Simulation summary

Task: estimate the DFT-r2SCAN result for Zr2GeC (R-3m, no. 166).
Answer: calculated electronic band gap 0.00 eV

Task: estimate the r2SCAN+SOC result for HfPdCu (I4mm, no. 107).
Answer: E_form -0.55 eV atom⁻¹

Task: estimate the DFT-r2SCAN result for MgHg2Zn3Se6 (P3m1, no. 156).
Answer: E_form -0.72 eV atom⁻¹

Q: What does rVV10 give for CdI2-type nickel(IV) oxide (uniaxial strain ∥ [1-100]: +0.8%) (remark: doubtful: it relaxed to a cell whose proportions differ from the given one's by over 8%; without LO-TO splitting)?
A: The highest-frequency Γ mode without LO–TO splitting is 610 cm⁻¹.

Task: estimate the DFT-HSE06 result for Sr2PdPtSn6 (Amm2, no. 38).
Answer: calculated electronic band gap 0.00 eV

Task: estimate the MACE-MPA-0 (machine-learned potential) result for Zr5Zn (P-62m, no. 189) (under +1.5% shear between [1-100] and [11-20]).
Answer: lowest zone-centre optic mode frequency (negative when imaginary) 68.57 cm⁻¹

Q: What does DFT-HSE06 give for TaRu3AlZn (I4/mmm, no. 139)?
A: The mean atomic volume is 14.1 Å3/atom.

Task: estimate the DFT-PBEsol result for LaGaSe2 (Pmn21, no. 31).
Answer: calculated electronic band gap 1.53 eV

Task: estimate the DFT-HSE06 result for Cs2CuAuO4 (Amm2, no. 38).
Answer: calculated electronic band gap 2.51 eV

Task: estimate the HSEsol result for Ti2HfRh3 (P4/mmm, no. 123) (cell parameters taken from Ti2NbRh3).
Answer: density of electronic states g(E) within roughly 0.2 eV on either side of the Fermi level 0.641 states/eV per atom

Q: What does LAK give for dhcp palladium?
A: The density of electronic states g(E) within roughly 0.2 eV on either side of the Fermi level is 2.302 states/eV per atom and the average vF is 2.133 10⁵ m/s.

Task: estimate the DFT-HSE06 result for LuRu2 (Fd-3m, no. 227) (remark: doubtful: it includes the strain energy of another functional's geometry).
Answer: E_form -0.35 eV atom⁻¹